Computed values

Na3LiNb4O12 in R3 by SevenNet-l3i5 (machine-learned potential) => bulk modulus B 88 GPa
InGaTe2 in P-6m2, Cd substituting for In, 1 in 8 by LDA (remark: doubtful: it includes the strain energy of another functional's geometry) => energy of substitution 0.35 eV